DFT results

YZr3 in P4/mmm
functional: HSE12
density of states within about 0.2 eV of the Fermi level: 0.606 states/eV per atom
mean Fermi velocity: 3.687 10⁵ m/s

tetragonal Ta2HfW5 in #115
functional: BEEF-vdW
density of states within about 0.2 eV of the Fermi level: 0.764 states/eV per atom